Simulation summary

At the r2SCAN with HSE06 band edges level, the point defect Si_F in sellaite (F2Mg) (at the chemical-potential limit giving the lowest formation energy, Δμ(Si) = 0 eV, Δμ(F) = -5.61 eV (elemental references)) (remark: an unsure finite-size correction; not checked against measurements) shows an E_f(q = +3, E_F = E_VBM) of -11.44 eV, an E_f(q = +2, E_F = E_VBM) of -6.22 eV and an E_f(q = -3, E_F = E_VBM) of 32.05 eV.
At the LAK on r2SCAN geometries level, an O atom (neighbours In at 2.15 Å (which has 5 O), In at 2.17 Å (5 O), In at 2.25 Å (5 O), In at 2.37 Å (6 O); 3.68 Å from the defect) at an O vacancy holding one H (charge -1; as H on metal; the missing O was bonded to 3 In; nearest metals In at 2.1 Å, In at 2.4 Å, In at 2.5 Å, In at 3.2 Å and In at 3.6 Å) in amorphous form of In2O3 (remark: such values missed their lab check; a learned potential made the glass; it may ionize in a larger cell; metals trap two of the electrons, and in HSE06 such forms are almost never as stable as charge +1; includes a lasting rearrangement of the glass) shows a ¹⁷O C_Q of 3.04 MHz and an asymmetry parameter of the nuclear quadrupole interaction of 0.69.
At the HSE06 level, interstitial Cl in amorphous In-Zn oxide (In:Zn = 1:3) (at a site where it rests at charge -1 as a chloride ion, with Cl bonded to Zn at 2.42 Å, Zn at 2.48 Å, Zn at 2.49 Å, Zn at 2.65 Å, Fermi level at the conduction band minimum, against ½Cl2) (remark: a learned potential made the glass; not checked against measurements; one site in one model) shows an E_f (q = -1) of -0.11 eV.
According to r²SCAN, the polar Pca2₁ phase of Hf0.5Zr0.5O2 with 6.25 cat.% Ho and compensating vacancies on 1.56% of O sites (fully relaxed (zero stress), one Hf15Zr15Ho2O63 SQS realization, single ferroelectric domain, Voigt axes 1 ∥ long lattice vector and 3 ∥ P counted from fluorite) (remark: not checked against measurements) has a stress-form piezoelectric constant (e33) of -1.26 C/m², a stress-form piezoelectric constant (e31) of -1.54 C/m², a stress-form piezoelectric constant (e32) of -1.56 C/m², a stress-form piezoelectric constant (e15) of -0.24 C/m² and a stress-form piezoelectric constant (e24) of 0.65 C/m².
According to HSE06, the point defect Pd_Si in α-quartz O2Si (P3221, #154) has a shortest Pd–O separation, defect charge +1 of 1.82 Å, a Pd displacement from the ideal lattice site, charge state +1 of 0.15 Å, a shortest Pd–O separation, defect charge 0 of 1.86 Å, a Pd displacement from the ideal lattice site, charge state 0 of 0.23 Å, a shortest Pd–O separation, defect charge -1 of 1.91 Å and a Pd displacement from the ideal lattice site, charge state -1 of 0.56 Å.
At the r²SCAN level, an In atom (bonded to 6 O at 2.07 to 2.54 Å) in amorphous InGaO_x (In/Ga = 3/1) (no defects, quench #1) (remark: such values missed their lab check, which had only other elements; a learned potential made the glass; the sign means little, as η is near 1) shows a ¹¹⁵In C_Q of -204 MHz and an asymmetry parameter of the nuclear quadrupole interaction of 0.91.
According to PBEsol on r2SCAN+rVV10 geometries, a short-circuited Ru(0001)/Hf0.5Zr0.5O2(111)/Ru(0001) capacitor with a polar Pca2_1 film (6 cation planes thick, ordered alloy, hcp Ru strained to fit the film, abrupt single-domain model, polarization counted from cubic fluorite, with Ta in place of all the outermost cations and 1/2 O added for each outermost cation at its top interface) (remark: not checked against measurements; such voltages were far off in lab checks, mostly with the wrong sign) has a built-in bias V_bi (TE minus BE electron barrier, D = 0) of -0.50 V.
According to r2SCAN on r2SCAN+rVV10 geometries, reacted SiH2Cl2 (split into ClH2Si (on Si) and Cl (on Si)) on pristine p(2×2)-reconstructed Si(100) with buckled dimers (adsorbed at an areal density of 0.85/nm²) (remark: other products may be lower) has a vacuum-level shift upon adsorption (vs. the adsorbate-free surface) of 0.02 eV.
According to r2SCAN+rVV10, the reaction O-H* + AlMe2(OiPr) → O-AlMe(OiPr)* + CH4 (AlMe2(OiPr) = isopropoxodimethylaluminium) at a full inhibitor layer of acetic acid (bound by AcOH + OH* → C2H3O2* + H2O; 5.4 per nm²), less one molecule per cell, on amorphous Al2O3 surface bearing 7.2 OH groups per nm² (cell footprint 1.11 nm²) (remark: one patch of a glass that a learned potential made; the reference layer relaxed to a lower form; the slab has a lower form) has a Bader charge of the reacting H atom at the transition state of 0.49 e, a Bader charge of the reacting Al atom at the transition state of 2.48 e and a Bader charge of the reacting C atom at the transition state of -0.74 e.
At the ωB97X-D3(BJ) level, gaseous PbI4⁻ (doublet, anion of: lead tetraiodide) shows a net Hirshfeld charge on the Pb atom of 0.23 e, a Hirshfeld atomic charge of each I of -0.31 e, a Hirshfeld spin density on Pb of 0.12 and a Hirshfeld spin on each I of 0.22.
At the RPBE//rev-vdW-DF2 level, the reaction CH3CHOH* → CH3CHO* + H* on Ru(0001) shows an E_TS − E_IS, with the adsorbed reactant as initial state of 0.77 eV.
According to ωB97X-D3(BJ), gaseous Mo(iPr)F5 (name: pentafluoro(isopropyl)molybdenum) has a net Hirshfeld charge on the Mo atom of 1.03 e, a Hirshfeld (stockholder) charge of the propan-2-yl group of 0.06 e, a min. signed Hirshfeld charge on one F atom of -0.23 e and a maximum F partial atomic charge (Hirshfeld) of -0.19 e.